## TaWGeSi3 in P4mm, niobium substitutional on tungsten (NbW), 1 of 4 replaced
GGA-PBEsol results
near-Fermi-level density of states (DOS, window half-width ≈ 0.4 eV): 0.252 states/eV per atom

## TiZr2TaSe8 in P2/m
HSE06+D3(BJ) results
E_f: -1.29 eV atom⁻¹

## Sr3NbAl2O9 in P-3m1, neutral antisite strontium on the aluminum sublattice (SrAl), 45 atoms per supercell, pure elements as reference
PET-OMat-S (machine-learned potential) results
energy of formation: 6.55 eV

## Ti3IrO in I4/mcm, In substituting for Ir, 1 in 8
PBEsol+U results
near-Fermi-level density of states (DOS, window half-width ≈ 0.4 eV): 0.787 states/eV per atom

## Pb7SnS6Se2 in P2/m, neutral lead-site vacancy (VPb) (site 5 of 5), supercell of 32 atoms
r²SCAN results
theoretical HOMO-LUMO gap: 0.000 eV

## La2Al4Sn3Si in Amm2
PET-OMat-S (machine-learned potential) results
remark: doubtful: it relaxed to a cell whose proportions differ from the given one's by over 8%
highest Γ-point phonon frequency of the simulation cell: 324.1 1/cm
mixing energy relative to LaAl2Si2 and LaAl2Sn2 in the I4/mmm structure: 18.62 meV atom⁻¹

## Ca2PtAu in P21/m
optB88-vdW results
theoretical bandgap energy: 0.00 eV

## InGa4AlAs3N3 in P1
PET-MAD-S 1.6 (machine-learned potential) results
bulk modulus B_0: 105 GPa

## VMo2CrN4(11-20) slab in P-6m2, 5.5 Å thick
GGA-PBEsol results
surface formation energy: 2.86 J m-2

## PdNi2Sn in P4/mmm
HSE12s results
near-Fermi-level density of states (DOS, window half-width ≈ 0.4 eV): 0.408 states/eV per atom

## UNi2In in Fm-3m
DFT-LDA results
near-Fermi-level density of states (DOS, window half-width ≈ 0.2 eV): 1.452 states/eV per atom
mean magnitude of the group velocity on the Fermi surface: 1.932 10⁵ m/s

## chalcopyrite magnesium silicon arsenide, silver substitutional on silicon (AgSi), 1 of 16 replaced
HSE results
a-axis lattice constant: 5.923 angstrom
length of lattice vector c: 10.78 angstrom
mean distance between the dopant and its 4 nearest neighbours: 2.567 angstrom
change in cell volume per atom: 0.926 %

## YZr2Cu9 in R-3m, neutral Y-on-Zr antisite, 36-atom cell, from the pure elements
r²SCAN results
energy of formation: -0.02 eV

## In5AlP5As in Cm
HSE results
theoretical largest gap near E_F: 1.499 eV
theoretical HOMO-LUMO gap: 1.499 eV

## CsVCl6 in F-43m
GGA-PBEsol results
theoretical minimum direct band gap: 0.918 eV

## Al4Hf2ZrC6 in R-3m, tin substitutional on aluminum (SnAl) (site 1 of 2), 1 of 16 replaced
PET-OMat-S (machine-learned potential) results
substitution energy: 2.08 eV